{"compound": "SbAs3Se6", "space_group": "P1", "method": "r²SCAN+rVV10", "average volume per atom [Å3/atom]": 27}